Computed values

compound, space group, case, method, remark, electron affinity [eV]
Ba2SbSnP, "P2_1/m, No. 11", "(100)-oriented surface, 7.4 Å thick", N12-SX, -, 2.11
CaH2PbO2Br2, "Cm, No. 8", "(010)-oriented surface, 7.8 Å thick", DFT (PBEsol), -, 2.43
lead iodide (PbI2), "P3m1, No. 156", "nanosheet, 2 monolayers", r2SCAN meta-GGA, -, 3.68
Ag2CuSnSe4, "I-4, No. 82", "(100)-oriented surface, 11.7 Å thick", r2SCAN+D3(BJ), -, 5.21
YPSe4, -, "Sb at the P position (Sb_P) in a sheet, 1 out of 6", HISS+SOC, -, 4.37
Ga3Al2Sb5, C2, "(100) surface, 9.7 Å film", HSE06 hybrid DFT, -, 4.10
K2MgGeS4, "I-42m, No. 121", "(100)-oriented surface, 3.8 Å thick", DFT (PBEsol), -, 3.17
Pb4SnSe2Te3, "Imm2, No. 44", "(010)-oriented surface, 12.6 Å thick", HSE06 hybrid DFT, "doubtful: the k-points may have missed a band edge, or a crossing of bands", 3.23
SbSeCl, "C2/m, No. 12", "nanosheet, 1L", mTASK, -, 4.16
MgCdZnSe3, "P6_3mc, No. 186", "(10-10)-oriented surface, 10.8 Å thick", DFT (PBEsol), -, 4.15
RbIn4I5, -, "(100) film, about 11 Å thick ({310} on the underlying cubic axes), with Tl for the outermost In", r2SCAN meta-GGA, -, 2.37
Sc3Ga2N5, "Immm, No. 71", "(010)-oriented surface, 4.4 Å thick", r2SCAN+D3(BJ), -, 2.54